Simulation summary

Compound, Space group, Case, Functional, Remark, Magnetic moment per atom [μB per atom]
tetragonal Bi2FeAlO6, #123, pressurized to 6 GPa, PBE+U, doubtful, 0.49
K3CrF7, P4/mbm, spins alternating (100) planes, vdW-DF2, -, 0.00
monoclinic FeCrSiGe, #4, "biaxial ε∥ = +1%, (100) plane", DFT (PBEsol), -, 0.35
LaFePtGe2, I-4m2, "+3% biaxial strain in the (001) plane, other dimensions held", DFT (PBE), -, 0.51
B2 MnNi, #221, using the MnZn cell parameters, DFT (PBEsol), -, 2.22
cubic BaCrO3, -, -, HSE06 hybrid DFT, not the ground state, 0.40
ZrVSe2Te2, -, ultrathin sheet, DFT-LDA, -, 0.19
V2TaMoS8, P-6m2, +0.75% biaxial strain in the (0001) plane, DFT (PBEsol), -, 0.14